When the reaction Hf(NMe2)4 → Hf(NMe2)3* + NMe2* (Hf(NMe2)4 = tetrakis(dimethylamido)hafnium) at a full inhibitor layer of C6H6 (bound by C6H6 → C6H6*; 2.5 per nm²), less one molecule per cell, on bare Ru(0001) (1.57 nm² cell, gas at 10 Pa) is calculated with transition-state theory on r2SCAN+rVV10 (remark: not checked against measurements; the inhibitors move aside, over an unknown barrier; the product can fall back, so it assumes a further step that takes 1 s; with estimated vibrations), the log10 of the net rate per site in s⁻¹, ignoring competing reactions (150 °C) is -5.2, the log10 of the net rate per site in s⁻¹, ignoring competing reactions (250 °C) is -8.0 and the log10 of the net rate per site in s⁻¹, ignoring competing reactions (350 °C) is -9.9.

We ran transition-state theory on r2SCAN+rVV10 on the reaction [S]* + Hf(NMe2)4 → NMe2* + [S]Hf(NMe2)3* (Hf(NMe2)4 = tetrakis(dimethylamido)hafnium) at a full inhibitor layer of benzenethiol (bound by PhSH → C6H5* + S* + ½ H2; 2.0 per nm²) on bare W(110) (1.48 nm² cell, gas at 10 Pa) (remark: not checked against measurements; an unconfirmed saddle; the product can fall back, so it assumes a further step that takes 1 s; with estimated vibrations) and found that its log10 of the net rate per site in s⁻¹, ignoring competing reactions (150 °C) is -14.1, its log10 of the net rate per site in s⁻¹, ignoring competing reactions (250 °C) is -14.0 and its log10 of the net rate per site in s⁻¹, ignoring competing reactions (350 °C) is -14.8.

We ran transition-state theory on r2SCAN+rVV10 on the reaction O-H* + Hf(NMe2)4 → O-Hf(NMe2)3* + HNMe2 (Hf(NMe2)4 = tetrakis(dimethylamido)hafnium) at a full inhibitor layer of benzotriazole (bound by benzotriazole + OH* → C6H4N3* + H2O; 2.1 per nm²), less one molecule per cell, on amorphous SiO2 with 4.1 OH per nm² (1.45 nm² cell, gas at 10 Pa) (remark: not checked against measurements; one patch of a glass that a learned potential made; the reference layer relaxed to a lower form; the slab has a lower form; with estimated vibrations) and found that its log10 of the net rate per site in s⁻¹, ignoring competing reactions (150 °C) is 2.1, its log10 of the net rate per site in s⁻¹, ignoring competing reactions (250 °C) is 1.0 and its log10 of the net rate per site in s⁻¹, ignoring competing reactions (350 °C) is 0.2.

When the reaction Ru(C6H6)(chd) → C12H13Ru* + H* (by C-H scission; Ru(C6H6)(chd) = (benzene)(1,3-cyclohexadiene)ruthenium) on bare Pt(111) surface (in-plane cell area 1.07 nm², pressure of the gas 10 Pa) is calculated with transition-state theory on optB88-vdW//r2SCAN+rVV10 (remark: r2SCAN+rVV10 missed its lab check on sticking probabilities; a lower, reacted state exists; its electronic state is in doubt; the saddle may be that of another motion), the log10 of the net rate per site in s⁻¹, ignoring competing reactions (150 °C) is 4.2, the log10 of the net rate per site in s⁻¹, ignoring competing reactions (250 °C) is 4.2, the log10 of the net rate per site in s⁻¹, ignoring competing reactions (350 °C) is 4.1 and the log10 of the net rate per site in s⁻¹, ignoring competing reactions (450 °C) is 4.0.

When the reaction C6H11* + H2 → C6H12 + H* at a full inhibitor layer of 3-hexyne (bound by hexyne + H* → C6H11*; 3.0 per nm²) on hydroxylated monoclinic ZrO2(-111), with 4.5 bridging OH per nm² (1.33 nm² cell, gas at 10 Pa) is calculated with transition-state theory on ωB97M-V//r2SCAN+rVV10 (remark: r2SCAN+rVV10 missed its lab check on layers' densities and losses; the adsorbed and transition states count from slightly different forms of the surface; the reference surface relaxed to a lower form; with estimated vibrations), the log10 of the net rate per site in s⁻¹, ignoring competing reactions (150 °C) is -32.8, the log10 of the net rate per site in s⁻¹, ignoring competing reactions (250 °C) is -26.1, the log10 of the net rate per site in s⁻¹, ignoring competing reactions (350 °C) is -21.6 and the log10 of the net rate per site in s⁻¹, ignoring competing reactions (450 °C) is -18.4.

We ran transition-state theory on ωB97M-V//r2SCAN+rVV10 on the reaction RuO4 → RuO4 (which only trades O with the surface, and is left with no bond to it) on amorphous WO3 with 4.1 OH per nm² (a model of tungsten's native oxide) (1.46 nm² cell, gas at 10 Pa) (remark: r2SCAN+rVV10 missed its lab check on sticking probabilities; a product has no bond to the surface, and might desorb; its electronic state is in doubt; one patch of a glass that a learned potential made; the product can fall back, so it assumes a further step that takes 1 s; the saddle covers only part of the step; the saddle may be that of another motion) and found that its log10 of the net rate per site in s⁻¹, ignoring competing reactions (150 °C) is -10.6, its log10 of the net rate per site in s⁻¹, ignoring competing reactions (250 °C) is -8.6, its log10 of the net rate per site in s⁻¹, ignoring competing reactions (350 °C) is -7.8 and its log10 of the net rate per site in s⁻¹, ignoring competing reactions (450 °C) is -8.2.

We ran transition-state theory on optB88-vdW//r2SCAN+rVV10 on the reaction Ru(dmbd)(CO)3 → Ru(dmbd)(CO)2* + CO* (Ru(dmbd)(CO)3 = tricarbonyl(2,3-dimethylbutadiene)ruthenium) at a full inhibitor layer of acetic acid (bound by AcOH → C2H3O2* + ½ H2; 5.6 per nm²), less one molecule per cell, on bare (100) face of TiN (in-plane cell area 1.78 nm², pressure of the gas 10 Pa) (remark: not checked against measurements; its electronic state is in doubt; no saddle was found; the product can fall back, so it assumes a further step that takes 1 s; the products lie above the transition state; with estimated vibrations) and found that its log10 of the net rate per site in s⁻¹, ignoring competing reactions (150 °C) is -15.0, its log10 of the net rate per site in s⁻¹, ignoring competing reactions (250 °C) is -15.1 and its log10 of the net rate per site in s⁻¹, ignoring competing reactions (350 °C) is -15.3.

When the reaction [C4H8O]* + Ru(dmbd)(CO)3 → [C4H8O]Ru(dmbd)(CO)2* + CO (Ru(dmbd)(CO)3 = tricarbonyl(2,3-dimethylbutadiene)ruthenium) at a full inhibitor layer of butanal (bound by butanal → C4H8O*; 0.9 per nm²) on amorphous Si₃N₄ with surface densities of 4.3 NH₂ and 4.3 NH per nm² (in-plane cell area 1.16 nm², pressure of the gas 10 Pa) is calculated with transition-state theory on HSE06-D3(BJ)//r2SCAN+rVV10 (remark: not checked against measurements; a spectator ligand has slipped on or left its metal; its edge-sharing tetrahedra may be unusually reactive; no saddle was found; one patch of a glass that a learned potential made; the products lie above the transition state; the slab has a lower form; with estimated vibrations), the log10 of the net rate per site in s⁻¹, ignoring competing reactions (150 °C) is -21.4, the log10 of the net rate per site in s⁻¹, ignoring competing reactions (250 °C) is -17.2 and the log10 of the net rate per site in s⁻¹, ignoring competing reactions (350 °C) is -14.4.

When the reaction C5H9O2* + H* → tBuCOOH at a full inhibitor layer of pivalic acid (bound by tBuCOOH + OH* → C5H9O2* + H2O; 3.3 per nm²) on OH-terminated amorphous HfO₂ (6.7 OH nm⁻²) (simulation cell cross-section 1.19 nm²) is calculated with transition-state theory on HSE06-D3(BJ)//r2SCAN+rVV10 (remark: r2SCAN+rVV10 missed its lab check on layers' densities and losses; from a constrained structure, not a true saddle; one patch of a glass that a learned potential made; with estimated vibrations), the log10 of the net rate per site in s⁻¹, ignoring competing reactions (150 °C) is -9.2, the log10 of the net rate per site in s⁻¹, ignoring competing reactions (250 °C) is -3.8, the log10 of the net rate per site in s⁻¹, ignoring competing reactions (350 °C) is -0.2 and the log10 of the net rate per site in s⁻¹, ignoring competing reactions (450 °C) is 2.3.

When the reaction MoO2Cl* + H2 → MoHOCl(OH)* on amorphous Ta2O5 with 4.7 OH per nm², carrying the product of O-H* + MoO2Cl2 → O-MoO2Cl* + HCl (1.27 nm² cell, gas at 10 Pa) is calculated with transition-state theory on r2SCAN+rVV10 (remark: not checked against measurements; one patch of a glass that a learned potential made; the adsorbed and transition states count from slightly different forms of the surface; the precursor's own reaction is doubtful; the product can fall back, so it assumes a further step that takes 1 s; the reference surface relaxed to a lower form; the slab has a lower form; with estimated vibrations), the log10 of the net rate per site in s⁻¹, ignoring competing reactions (150 °C) is -15.3, the log10 of the net rate per site in s⁻¹, ignoring competing reactions (250 °C) is -14.4, the log10 of the net rate per site in s⁻¹, ignoring competing reactions (350 °C) is -13.9 and the log10 of the net rate per site in s⁻¹, ignoring competing reactions (450 °C) is -13.6.

When the reaction HfI4 → HfI3* + I* at a full inhibitor layer of butanethiol (bound by BuSH → C4H9S* + ½ H2; 6.1 per nm²) on bare Cu(111) surface (in-plane cell area 1.48 nm², pressure of the gas 10 Pa) is calculated with transition-state theory on r2SCAN+rVV10 (remark: not checked against measurements; a higher saddle may lie on the way; a product has no bond to the surface, and might desorb; an inhibitor lifts off the surface, over an unknown barrier; an unconfirmed saddle; includes a rearrangement of the surface; the inhibitors move aside, over an unknown barrier; with estimated vibrations), the log10 of the net rate per site in s⁻¹, ignoring competing reactions (150 °C) is -21.2, the log10 of the net rate per site in s⁻¹, ignoring competing reactions (250 °C) is -17.4 and the log10 of the net rate per site in s⁻¹, ignoring competing reactions (350 °C) is -14.8.

When the reaction AcOH → C2H3O2* + H* (by C-H scission; AcOH = acetic acid) on bare Mo(110) (1.12 nm² cell, gas at 10 Pa) is calculated with transition-state theory on r2SCAN+rVV10 (remark: this method missed its lab check on sticking probabilities; assumes that the H is carried off; the adsorbed molecule has a nearly broken bond; with estimated vibrations), the log10 of the net rate per site in s⁻¹, ignoring competing reactions (150 °C) is 4.5, the log10 of the net rate per site in s⁻¹, ignoring competing reactions (250 °C) is 4.5, the log10 of the net rate per site in s⁻¹, ignoring competing reactions (350 °C) is 4.4 and the log10 of the net rate per site in s⁻¹, ignoring competing reactions (450 °C) is 4.4.

When the reaction [C2H5O]* + HfCl4 → Cl* + [C2H5O]HfCl3 at a full inhibitor layer of ethanol (bound by EtOH → C2H5O* + H*; 5.1 per nm²) on bare C54-TiSi₂(001) slab (in-plane cell area 1.57 nm², pressure of the gas 10 Pa) is calculated with transition-state theory on optB88-vdW//r2SCAN+rVV10 (remark: not checked against measurements; the slab has a lower form; with estimated vibrations), the log10 of the net rate per site in s⁻¹, ignoring competing reactions (150 °C) is -6.0, the log10 of the net rate per site in s⁻¹, ignoring competing reactions (250 °C) is -5.0 and the log10 of the net rate per site in s⁻¹, ignoring competing reactions (350 °C) is -4.3.

When the reaction O-H* + SiMe2(NMe2)2 → O-SiMe2(NMe2)* + HNMe2 (SiMe2(NMe2)2 = bis(dimethylamino)dimethylsilane) on OH-terminated amorphous Al₂O₃ (7.2 OH nm⁻²) (in-plane cell area 1.11 nm², pressure of the gas 10 Pa) is calculated with transition-state theory on ωB97M-V//r2SCAN+rVV10 (remark: r2SCAN+rVV10 missed its lab check on sticking probabilities; a higher saddle may lie on the way; one patch of a glass that a learned potential made; the slab has a lower form), the log10 of the net rate per site in s⁻¹, ignoring competing reactions (150 °C) is 0.4, the log10 of the net rate per site in s⁻¹, ignoring competing reactions (250 °C) is -0.6, the log10 of the net rate per site in s⁻¹, ignoring competing reactions (350 °C) is -1.3 and the log10 of the net rate per site in s⁻¹, ignoring competing reactions (450 °C) is -1.9.

When the reaction [C6H5N]H* + CoCp2 → [C6H5N]Co(C5H5)* + CpH (CoCp2 = bis(cyclopentadienyl)cobalt) at a full inhibitor layer of aniline (bound by aniline → C6H6N* + ½ H2; 2.0 per nm²) on bare Co(0001) (1.47 nm² cell, gas at 10 Pa) is calculated with transition-state theory on optB88-vdW//r2SCAN+rVV10 (remark: not checked against measurements; a spectator ligand has slipped on or left its metal; its electronic state is in doubt; with estimated vibrations), the log10 of the net rate per site in s⁻¹, ignoring competing reactions (150 °C) is -8.9, the log10 of the net rate per site in s⁻¹, ignoring competing reactions (250 °C) is -7.1 and the log10 of the net rate per site in s⁻¹, ignoring competing reactions (350 °C) is -6.2.

When the reaction O-H* + WCl5 → O-WCl4* + HCl on Cu₂O(100) model of the Cu native oxide, with 5.6 bridging OH sites per nm² (in-plane cell area 1.43 nm², pressure of the gas 10 Pa) is calculated with transition-state theory on r2SCAN+rVV10 (remark: this method missed its lab check on sticking probabilities; a lower, reacted state exists; an electron probably moves on adsorption; includes a rearrangement of the surface; with estimated vibrations), the log10 of the net rate per site in s⁻¹, ignoring competing reactions (150 °C) is 4.1, the log10 of the net rate per site in s⁻¹, ignoring competing reactions (250 °C) is 4.1, the log10 of the net rate per site in s⁻¹, ignoring competing reactions (350 °C) is 4.0 and the log10 of the net rate per site in s⁻¹, ignoring competing reactions (450 °C) is 4.0.

When the reaction Ru(tmm)(CO)3 → C7H5O3Ru* + H* (by C-H scission; Ru(tmm)(CO)3 = tricarbonyl(trimethylenemethane)ruthenium) at a full inhibitor layer of acetic acid (bound by AcOH + OH* → C2H3O2* + H2O; 5.7 per nm²) on (0001) surface of wurtzite CoO bearing 5.7 bridging OH groups per square nanometre, representing cobalt native oxide (in-plane cell area 1.40 nm², pressure of the gas 10 Pa) is calculated with transition-state theory on optB88-vdW//r2SCAN+rVV10 (remark: not checked against measurements; from a constrained structure, not a true saddle; the final products' energy is unknown; this method nearly closes the oxide's gap; with estimated vibrations), the log10 of the net rate per site in s⁻¹, ignoring competing reactions (150 °C) is -33.6, the log10 of the net rate per site in s⁻¹, ignoring competing reactions (250 °C) is -27.3 and the log10 of the net rate per site in s⁻¹, ignoring competing reactions (350 °C) is -23.0.

We ran transition-state theory on HSE06-D3(BJ)//r2SCAN+rVV10 on the reaction O-H* + Ti(NMe2)4 → O-Ti(NMe2)3* + HNMe2 (Ti(NMe2)4 = tetrakis(dimethylamido)titanium) on OH-terminated amorphous TiO₂ (4.1 OH nm⁻²) (in-plane cell area 1.46 nm², pressure of the gas 10 Pa) (remark: r2SCAN+rVV10 missed its lab check on sticking probabilities; an upper limit; no saddle was found; one patch of a glass that a learned potential made) and found that its log10 of the net rate per site in s⁻¹, ignoring competing reactions (150 °C) is 4.2, its log10 of the net rate per site in s⁻¹, ignoring competing reactions (250 °C) is 4.2, its log10 of the net rate per site in s⁻¹, ignoring competing reactions (350 °C) is 4.1 and its log10 of the net rate per site in s⁻¹, ignoring competing reactions (450 °C) is 4.1.

We ran transition-state theory on optB88-vdW//r2SCAN+rVV10 on the reaction N-H* + HfCl4 → N-HfCl3* + HCl on NH₂/OH/NH-terminated amorphous Si₂N₂O (1.7, 3.4 and 3.4 groups/nm², respectively) (in-plane cell area 1.18 nm², pressure of the gas 10 Pa) (remark: r2SCAN+rVV10 missed its lab check on sticking probabilities; a lower path may exist; includes a surface proton's move; its edge-sharing tetrahedra may be unusually reactive; one patch of a glass that a learned potential made; the slab has a lower form; with estimated vibrations) and found that its log10 of the net rate per site in s⁻¹, ignoring competing reactions (150 °C) is -6.6, its log10 of the net rate per site in s⁻¹, ignoring competing reactions (250 °C) is -2.9, its log10 of the net rate per site in s⁻¹, ignoring competing reactions (350 °C) is -0.6 and its log10 of the net rate per site in s⁻¹, ignoring competing reactions (450 °C) is -0.3.